formula  symmetry  case  theory  result
hexagonal Ca5Bi3O12  P-62m  neutral oxygen vacancy (5-fold site), 40-atom cell, μi = μi(pure element)  MACE-MPA-0 (machine-learned potential)  E_f 2.21 eV
tetragonal Mg2VRh5B2  P4/mbm  neutral magnesium vacancy, 40-atom supercell  PBEsol  density of states within about 0.4 eV of the Fermi energy 0.410 states/eV per atom; total magnetic moment per cell 0.000 μB; maximum site-projected spin moment 0.000 μB